Calculated properties

Crystal	Symmetry	Case	Method	Remark	Result	experimental value
Al₃Ga₃N₅P	P3m1	neutral N vacancy (site 5 of 5), 36-atom cell	DFT (r2SCAN)	-	mean density of states in a window of roughly ±0.4 eV centred on EF 0.135 states/eV per atom	-
CrMoW₂N₄(010) slab	Cm	5.7 Å film	DFT (PBEsol)	-	nearest-neighbor distance averaged over all atoms 2.015 Å; slab thickness between the outermost nuclei 4.117 Å; shortest interatomic contact 1.934 Å	-
NbN(110) slab	I4₁md	5.1 Å film	PET-OMat-S (machine-learned potential)	-	surface energy per unit area 2.53 J/m2	-
In2AsSb	R3m	neutral In-on-As antisite (site 1 of 2), 32-atom cell, from the pure elements	DFT (PBEsol)	-	formation energy 1.59 eV	-
Nb₃Ta₃C₅N	Pm	-	MACE-MPA-0 (machine-learned potential)	-	Debye temperature from elastic constants 401.7 K	-
TiWSi₂	P-6m2	Ga at the Si position, 25% Ga	vdW-DF-cx	-	mean density of states in a window of roughly ±0.4 eV centred on EF 0.582 states/eV per atom	-
Hf₂Se₃S	P-3m1	-	PBE+D3(BJ)	-	direction-averaged hole mass mh (harmonic mean) 0.292 m0; G_VRH 26.86 GPa; Hill Young's modulus EH 64.75 GPa; elastic stiffness c11 125.5 GPa; elastic stiffness c12 23.69 GPa; elastic stiffness c13 8.22 GPa	-
MoPt2-type Pt₂V(010) slab	-	5.7 Å film	DFT-LDA	-	computed Eg 0.00 eV	-
TlI	Fm-3m	(110) surface, 10.1 Å film	PBE0@PBE	-	computed Eg 4.04 eV	bulk TlI (Cmcm): band gap = 2.8 eV
beta-Si₃N₄(0001) slab	-	7.3 Å film	DFT (PBE)	doubtful: it includes the strain energy of another functional's geometry	surface energy per unit area 2.68 J/m2	Si3N4 (phase not stated): mean surface energy = 1.8 J/m² (powder, clean, not oxidised)
In₃Ag₂(0001) slab	P-3m1	5.8 Å film	DFT-LDA	doubtful	mean density of states in a window of roughly ±0.2 eV centred on EF 0.277 states/eV per atom	-
Zn4Se2TeS	I-42m	-	DFT (PBEsol)	-	polycrystalline longitudinal sound velocity 4.396 km s⁻¹; vt (polycrystal) 2.329 km s⁻¹; Debye temperature from elastic constants 273.2 K	-